First-principles data

DFT-r2SCAN gives (Sc, P) co-doped monoclinic HfO2 (P21/c) with 6.25% Sc and 6.25% P on the cation sites (stress-free, one quasi-random Hf28Sc2P2O64 cell) (remark: not checked against measurements) a pseudocubic short-axis length of 5.142 Å, an intermediate pseudo-cubic cell parameter of 5.151 Å and a max(apc, bpc, cpc) of 5.348 Å.

r²SCAN+rVV10 on rev-vdW-DF2 geometries gives an ordered monolayer of the sulfonic acid C18H38O3S (R-SO3H → RSO3* + ½ H2, R = octadecyl) on clean Al(111) (4.15 molecules per nm², 2 per cell) (remark: not checked against measurements) a substrate workfunction (WF) before SAM deposition of 4.15 eV.

r²SCAN+rVV10 gives an MFM capacitor at 0 V (ferroelectric: tetragonal P4mm PbZr0.5Ti0.5O3 (001), both electrodes: Cr (001)) (17 cation planes thick, ending in PbO, ordered alloy, bcc Cr strained to fit the film, abrupt single-domain model) (remark: not checked against measurements) a minimum in-plane principal strain applied to the electrode to match the film (positive for tension) of 0.0 % and an algebraically larger principal strain of the electrode made commensurate with the film (compression negative) of 0.0 %.

harmonic transition-state theory on RPBE//rev-vdW-DF2 gives the reaction CH2* → CH* + H* on Al/Ir-terminated IrAl(110) precovered with 5.9 Al(CH3) per nm² (1.02 nm² cell) (remark: the layer rearranges into a higher form than its reference, and a lower one may exist; may be too fast, as any rise to the separated fragments isn't counted) a log10(kf/s⁻¹) at 200 °C of 4.4, a log10(kf/s⁻¹) at 300 °C of 5.9 and a log10(kf/s⁻¹) at 400 °C of 7.0.

DD-PBE0 on HSE06 geometries predicts that Sn on Ge's site next to interstitial H in zinc-blende SiGe in F-43m (an ordered alloy, charge 0, spin 1/2, about C3v symmetry, nucleus: Ge with 4 Si at 2.40 Å, 4.04 Å from the atom with the most spin, mean of 3 alike) (remark: this charge is never the stable one; sensitive to the k-mesh) has a net unpaired spin inside the atomic Voronoi polyhedron of 0.022 electrons.

rev-vdW-DF2 predicts that an ordered monolayer of the sulfonic acid C6H6O3S (R-SO3H → RSO3* + ½ H2, R = phenyl) on clean Ag(111) (4.63 molecules per nm², 2 per cell) (remark: not checked against measurements) has an energy change per molecule on reaction of the gas with the uncoated surface (negative if energy is released) of -1.20 eV, an area-normalized reaction energy with respect to the uncoated substrate and the vapor (negative values favorable) of -5.5 eV/nm² and a substrate workfunction (WF) before SAM deposition of 4.78 eV.

BEEF-vdW on rev-vdW-DF2 geometries predicts that an ordered monolayer of the phosphonic acid C12H27O3P (R-PO(OH)2 → RPO3H* + ½ H2, R = dodecyl) on unmodified TiC (100) surface (3.06 molecules per nm², 2 per cell) (remark: this kind of calculation missed its lab check; such changes were mostly too negative) has a change in work function after coating (Δφ) of -0.13 eV.

DFT-PBEsol predicts that randomly distributed substitutional I on Cu sites in Cu in #225 (5.8 per 100 lattice sites) (remark: the lattice partly rebuilt itself on relaxing; a cell changed shape, which a film might not allow; not fully relaxed) has an atomic RMSD from ideal lattice sites of 0.50 Å and a largest principal lattice strain in any cell vs. the perfect crystal at the same volume (±2 points) of 7.2 %.